Crystal; System; Functional; Remark; Quadrupole coupling C_Q of ¹¹⁵In [MHz]; Field-gradient asymmetry η
low-density amorphous InGaZnO4 (5.53 g/cm³); "In atom (bonded to 6 O; to 5 O without the defect; 2.79 Å from the defect) at interstitial H (charge -1; as a hydroxyl; nearest metals Zn at 2.4 Å, Ga at 2.5 Å, In at 2.5 Å, In at 2.8 Å and Ga at 3.2 Å)"; r²SCAN; "such values missed their lab check, which had only other elements; a learned potential made the glass; metals trap two of the electrons, and in HSE06 such forms are almost never as stable as charge +1; includes a lasting rearrangement of the glass"; -279; 0.48